{"formula": "gaseous Cr(OH)2", "case": "name: dihydroxochromium", "xc": "G0W0@ωB97X-D3(BJ)//ωB97X-D3(BJ)", "remark": "not checked against measurements", "binding energy of occupied level 13 counted down from the HOMO, degenerate levels counted once [eV]": 29.9}
{"formula": "gaseous Mo(allyl)3", "case": "name: tris(allyl)molybdenum", "xc": "G0W0@ωB97X-D3(BJ)//ωB97X-D3(BJ)", "remark": "not checked against measurements", "binding energy of occupied level 13 counted down from the HOMO, degenerate levels counted once [eV]": 13.3, "binding energy of occupied level 14 counted down from the HOMO, degenerate levels counted once [eV]": 13.4, "binding energy of occupied level 15 counted down from the HOMO, degenerate levels counted once [eV]": 14.0, "binding energy of occupied level 16 counted down from the HOMO, degenerate levels counted once [eV]": 14.4, "binding energy of occupied level 17 counted down from the HOMO, degenerate levels counted once [eV]": 14.7, "binding energy of occupied level 18 counted down from the HOMO, degenerate levels counted once [eV]": 15.6}
{"formula": "gaseous GeMe3(CH2Ph)", "case": "name: (benzyl)trimethylgermane", "xc": "G0W0@ωB97X-D3(BJ)//ωB97X-D3(BJ)", "binding energy of occupied level 13 counted down from the HOMO, degenerate levels counted once [eV]": 16.0, "binding energy of occupied level 14 counted down from the HOMO, degenerate levels counted once [eV]": 16.9, "binding energy of occupied level 15 counted down from the HOMO, degenerate levels counted once [eV]": 18.9, "binding energy of occupied level 16 counted down from the HOMO, degenerate levels counted once [eV]": 19.5}
{"formula": "gaseous MoH(CO)5", "case": "name: pentacarbonylhydridomolybdenum", "xc": "G0W0@ωB97X-D3(BJ)//ωB97X-D3(BJ)", "remark": "not checked against measurements", "binding energy of occupied level 13 counted down from the HOMO, degenerate levels counted once [eV]": 19.1, "binding energy of occupied level 14 counted down from the HOMO, degenerate levels counted once [eV]": 19.5, "binding energy of occupied level 15 counted down from the HOMO, degenerate levels counted once [eV]": 35.1}
{"formula": "gaseous Al(NEtMe)2", "case": "name: bis(ethylmethylamido)aluminium", "xc": "G0W0@ωB97X-D3(BJ)//ωB97X-D3(BJ)", "remark": "not checked against measurements", "binding energy of occupied level 13 counted down from the HOMO, degenerate levels counted once [eV]": 15.9, "binding energy of occupied level 14 counted down from the HOMO, degenerate levels counted once [eV]": 16.6, "binding energy of occupied level 15 counted down from the HOMO, degenerate levels counted once [eV]": 19.3, "binding energy of occupied level 16 counted down from the HOMO, degenerate levels counted once [eV]": 21.6, "binding energy of occupied level 17 counted down from the HOMO, degenerate levels counted once [eV]": 23.7, "binding energy of occupied level 18 counted down from the HOMO, degenerate levels counted once [eV]": 27.1}
{"formula": "gaseous P(NEt2)2(OH)", "case": "name: bis(diethylamino)(hydroxy)phosphine", "xc": "G0W0@ωB97X-D3(BJ)//ωB97X-D3(BJ)", "binding energy of occupied level 13 counted down from the HOMO, degenerate levels counted once [eV]": 14.5, "binding energy of occupied level 14 counted down from the HOMO, degenerate levels counted once [eV]": 14.8, "binding energy of occupied level 15 counted down from the HOMO, degenerate levels counted once [eV]": 15.3, "binding energy of occupied level 16 counted down from the HOMO, degenerate levels counted once [eV]": 15.9, "binding energy of occupied level 17 counted down from the HOMO, degenerate levels counted once [eV]": 16.5, "binding energy of occupied level 18 counted down from the HOMO, degenerate levels counted once [eV]": 16.9}
{"formula": "gaseous SiEt2Cl", "case": "name: chlorodiethylsilicon", "xc": "G0W0@ωB97X-D3(BJ)//ωB97X-D3(BJ)", "remark": "not checked against measurements", "binding energy of occupied level 13 counted down from the HOMO, degenerate levels counted once [eV]": 16.5, "binding energy of occupied level 14 counted down from the HOMO, degenerate levels counted once [eV]": 20.5, "binding energy of occupied level 15 counted down from the HOMO, degenerate levels counted once [eV]": 20.8, "binding energy of occupied level 16 counted down from the HOMO, degenerate levels counted once [eV]": 24.2, "binding energy of occupied level 17 counted down from the HOMO, degenerate levels counted once [eV]": 25.0}
{"formula": "gaseous Ag(Me-amd)", "case": "name: (N,N'-dimethylacetamidinato)silver", "xc": "G0W0@ωB97X-D3(BJ)//ωB97X-D3(BJ)", "remark": "not checked against measurements", "binding energy of occupied level 13 counted down from the HOMO, degenerate levels counted once [eV]": 15.4, "binding energy of occupied level 14 counted down from the HOMO, degenerate levels counted once [eV]": 15.6, "binding energy of occupied level 15 counted down from the HOMO, degenerate levels counted once [eV]": 16.4, "binding energy of occupied level 16 counted down from the HOMO, degenerate levels counted once [eV]": 20.5, "binding energy of occupied level 17 counted down from the HOMO, degenerate levels counted once [eV]": 22.2, "binding energy of occupied level 18 counted down from the HOMO, degenerate levels counted once [eV]": 23.0}
{"formula": "gaseous Ta(CF3)F4", "case": "name: tetrafluoro(trifluoromethyl)tantalum", "xc": "G0W0@ωB97X-D3(BJ)//ωB97X-D3(BJ)", "remark": "not checked against measurements", "binding energy of occupied level 13 counted down from the HOMO, degenerate levels counted once [eV]": 36.5, "binding energy of occupied level 14 counted down from the HOMO, degenerate levels counted once [eV]": 37.5, "binding energy of occupied level 15 counted down from the HOMO, degenerate levels counted once [eV]": 38.7}
{"formula": "gaseous CrF5", "case": "name: chromium pentafluoride", "xc": "G0W0@ωB97X-D3(BJ)//ωB97X-D3(BJ)", "remark": "not checked against measurements", "binding energy of occupied level 13 counted down from the HOMO, degenerate levels counted once [eV]": 36.5, "binding energy of occupied level 14 counted down from the HOMO, degenerate levels counted once [eV]": 37.7, "binding energy of occupied level 15 counted down from the HOMO, degenerate levels counted once [eV]": 38.4}
{"formula": "gaseous AlCl(OtBu)", "case": "name: (tert-butoxo)chloroaluminium", "xc": "G0W0@ωB97X-D3(BJ)//ωB97X-D3(BJ)", "remark": "not checked against measurements", "binding energy of occupied level 13 counted down from the HOMO, degenerate levels counted once [eV]": 16.3, "binding energy of occupied level 14 counted down from the HOMO, degenerate levels counted once [eV]": 18.9, "binding energy of occupied level 15 counted down from the HOMO, degenerate levels counted once [eV]": 22.6, "binding energy of occupied level 16 counted down from the HOMO, degenerate levels counted once [eV]": 24.7, "binding energy of occupied level 17 counted down from the HOMO, degenerate levels counted once [eV]": 25.0, "binding energy of occupied level 18 counted down from the HOMO, degenerate levels counted once [eV]": 30.5}
{"formula": "gaseous Nb(OEt)3", "case": "name: triethoxoniobium", "xc": "G0W0@ωB97X-D3(BJ)//ωB97X-D3(BJ)", "remark": "not checked against measurements", "binding energy of occupied level 13 counted down from the HOMO, degenerate levels counted once [eV]": 20.3, "binding energy of occupied level 14 counted down from the HOMO, degenerate levels counted once [eV]": 23.9, "binding energy of occupied level 15 counted down from the HOMO, degenerate levels counted once [eV]": 30.1}
{"formula": "gaseous FeH(CO)4", "case": "name: tetracarbonylhydridoiron", "xc": "G0W0@ωB97X-D3(BJ)//ωB97X-D3(BJ)", "remark": "not checked against measurements", "binding energy of occupied level 13 counted down from the HOMO, degenerate levels counted once [eV]": 17.1, "binding energy of occupied level 14 counted down from the HOMO, degenerate levels counted once [eV]": 19.2, "binding energy of occupied level 15 counted down from the HOMO, degenerate levels counted once [eV]": 19.8, "binding energy of occupied level 16 counted down from the HOMO, degenerate levels counted once [eV]": 35.2}
{"formula": "gaseous (CH2SiCl2)2", "case": "name: 1,1,3,3-tetrachloro-1,3-disilacyclobutane", "xc": "G0W0@ωB97X-D3(BJ)//ωB97X-D3(BJ)", "binding energy of occupied level 13 counted down from the HOMO, degenerate levels counted once [eV]": 15.8, "binding energy of occupied level 14 counted down from the HOMO, degenerate levels counted once [eV]": 17.3, "binding energy of occupied level 15 counted down from the HOMO, degenerate levels counted once [eV]": 17.3}
{"formula": "gaseous WF6(thf)", "case": "name: hexafluoro(tetrahydrofuran)tungsten", "xc": "G0W0@ωB97X-D3(BJ)//ωB97X-D3(BJ)", "remark": "not checked against measurements", "binding energy of occupied level 13 counted down from the HOMO, degenerate levels counted once [eV]": 15.7, "binding energy of occupied level 14 counted down from the HOMO, degenerate levels counted once [eV]": 16.1, "binding energy of occupied level 15 counted down from the HOMO, degenerate levels counted once [eV]": 16.1, "binding energy of occupied level 16 counted down from the HOMO, degenerate levels counted once [eV]": 16.8, "binding energy of occupied level 17 counted down from the HOMO, degenerate levels counted once [eV]": 17.3, "binding energy of occupied level 18 counted down from the HOMO, degenerate levels counted once [eV]": 17.5}
{"formula": "gaseous Zn(acac)", "case": "name: (acetylacetonato)zinc", "xc": "G0W0@ωB97X-D3(BJ)//ωB97X-D3(BJ)", "remark": "not checked against measurements", "binding energy of occupied level 13 counted down from the HOMO, degenerate levels counted once [eV]": 15.5, "binding energy of occupied level 14 counted down from the HOMO, degenerate levels counted once [eV]": 16.1, "binding energy of occupied level 15 counted down from the HOMO, degenerate levels counted once [eV]": 16.5, "binding energy of occupied level 16 counted down from the HOMO, degenerate levels counted once [eV]": 16.7, "binding energy of occupied level 17 counted down from the HOMO, degenerate levels counted once [eV]": 16.7, "binding energy of occupied level 18 counted down from the HOMO, degenerate levels counted once [eV]": 16.7}